r2SCAN+D4+SOC run on SrBaNCl(11-20) [R3m], 3.9 Å film finished: surface energy per unit area = 0.5 J/m^2
DFT (r2SCAN) run on FeGe2 [P42/mnm] finished: median optical transition energy = 3.554 eV
DFT-PBEsol run on Ta5VMo4 [P4/mmm], (110) surface, 6.8 Å film finished: calculated energy band gap = 0.0 eV
DFT-PBEsol run on NbV2Mo [P4/mmm] finished: volume = 15 Å3/atom
SCAN+rVV10 run on ZnHg2MgSe4 [I-42m] finished: E_form = -0.6 eV atom⁻¹
DFT (LDA) run on Ga4Ag2PdBa(10-10) [R-3m], 3.8 Å film finished: E_vac − EF = 3.8 eV
hybrid DFT (HSE06) run on VMn3Te8 [R-3m], sheet, 2 layers finished: magnetic moment per atom = 0.9 μB per atom
DD-RSH-CAM run on BiRbFr2F6 [Fm-3m], neutral Fr-on-Rb antisite, 40-atom cell finished: calculated max. energy gap near EF = 8.332 eV, calculated E_gap (HOMO-LUMO) = 8.332 eV
DFT (r2SCAN) run on cubic GaN finished: median optical transition energy = 8.102 eV
r2SCAN+rVV10+SOC run on Nb2PtSe6 [C2/m], 2D sheet, 2 layers finished: E_vac − EF = 5.3 eV
BEEF-vdW run on BiCuBaTe3 [P-1], Ti dopant on a Bi site, 1 in 6 (remark: doubtful: it includes the strain energy of another functional's geometry) finished: substitution energy = -0.8 eV
MACE-MPA-0 (machine-learned potential) run on BiMgO3 [R3] finished: E_form = -1.8 eV atom⁻¹
MS-B86bl run on Ga4InP4Sb(100) [Imm2], 7.9 Å film (remark: doubtful: it includes the strain energy of another functional's geometry) finished: surface energy per unit area = 0.5 J/m^2
hybrid DFT (HSE06) run on Al5ZnS8 [F-43m] (remark: doubtful) finished: density of states N(E) averaged over approximately EF ± 0.4 eV = 0.143 states/eV per atom
r2SCAN+rVV10+SOC run on Al4GaIr(010) [I41/amd], 8.4 Å film finished: density of states N(E) averaged over approximately EF ± 0.2 eV = 0.372 states/eV per atom
DFT (r2SCAN) run on Mg2SeI2, Sb dopant on a Se site in a sheet, 1 in 7 finished: electron affinity (EA) = 5.0 eV